Task: estimate the B3LYP-D4/C-PCM with no outer waters result for the [Ir(C2H8N2)(H2O)4]³⁺ complex in water (octahedral, singlet, ligand bound by 2 amine N; ligand, in any protonation state: ethylenediamine).
Answer: r(Ir–N_amine) 2.057 Å, shortest Ir–OH2 bond length 2.068 Å and greatest iridium–oxygen bond length to an aqua ligand 2.118 Å